First-principles data

CaPb2S5Sn2 [Imm2, no. 44] by PET-MAD-S 1.6 (machine-learned potential) (remark: doubtful: the cell and its end members may not have kept one structure) -> enthalpy of mixing ΔH_mix from the Immm end members CaPb4S5 and CaSn4S5 4.138 meV atom⁻¹
CaPb3S5Sn [Imm2, no. 44] by r2SCAN (remark: doubtful: the cell and its end members may not have kept one structure) -> enthalpy of mixing ΔH_mix from the Immm end members CaPb4S5 and CaSn4S5 3.993 meV atom⁻¹